1. Cd3Ag2P10 (R3m, no. 160): r2SCAN meta-GGA ab-plane hole mass 0.62 m_0, c-axis hole effective mass 0.42 m_0
2. RbMg4Mn6O15 (Im-3m): r2SCAN+U elastic modulus c11 221 GPa, elastic modulus c12 80.6 GPa, elastic modulus c44 90.5 GPa
3. Ru2V5 (C2/m, no. 12): r2SCAN meta-GGA Bader volume averaged over V sites 11.0 Å^3, Bader volume averaged over Ru sites 18.5 Å^3
4. GaCo5Mg2Si2 (P4/mbm, no. 127): r2SCAN meta-GGA Bader volume averaged over Mg sites 5.4 Å^3, Bader volume averaged over Co sites 15.4 Å^3, Bader volume averaged over Ga sites 13.6 Å^3, Bader volume averaged over Si sites 12.4 Å^3
5. Co2Fe5 (I4/mmm, no. 139): r2SCAN meta-GGA Js 2.50 T, DOS spin polarization at EF -23 %
6. CuYPH (P4/nmm, no. 129): r2SCAN meta-GGA bare plasma frequency ωpl 0.55 eV, RMS Fermi velocity 2.23 ×10⁵ m/s, λ × ρ0 417 ×10⁻¹⁶ Ω m², smallest intraband plasma frequency 0.30 eV, ħω_p (max) 0.64 eV, ρλ along the most favorable axis 315 ×10⁻¹⁶ Ω m²
7. PtCa3Ba (Pmn21, no. 31): r2SCAN+rVV10 Ba 5p electron count per atom (filled states) 6.0, centre of gravity of the occupied Ba 5p states with respect to the Fermi energy -14.35 eV, Pt 5d electron count per atom (filled states) 9.5, centre of gravity of the occupied Pt 5d states with respect to the Fermi energy -3.32 eV
8. PuHgCs2Cl6 (Pmmn, no. 59): r2SCAN+rVV10 absolute local spin moment on Pu including SOC 3.73 Bohr magnetons
9. FrAuPo2 (P4/mbm): HSE06 hybrid DFT calculated minimum vertical gap between the valence and conduction bands 1.39 eV, calculated band gap with SOC 0.18 eV, calculated SOC-corrected minimum direct gap 0.93 eV
10. B2 CaO: r2SCAN meta-GGA E above hull 477 meV per atom, cohesive energy per atom 5.20 eV per atom, mass per unit volume 3.81 g/cc [measured: CaO (Fm-3m): cohesive energy 1062 kJ/mol (standard enthalpy of atomization), density 3.25 g/cm³ (298 K)]
11. Pt2ZrScLa2 (Ibam, no. 72): r2SCAN meta-GGA width of the hyperbolic region 0.00 eV, average imaginary part of the interband relative permittivity (800–2500 nm) 21
12. TaNiRhPt (I-4m2): r2SCAN meta-GGA optical reflectivity R at 450 nm 57 %, optical reflectivity R at 550 nm 53 %, optical reflectivity R at 633 nm 50 %, optical reflectivity R at 650 nm 50 %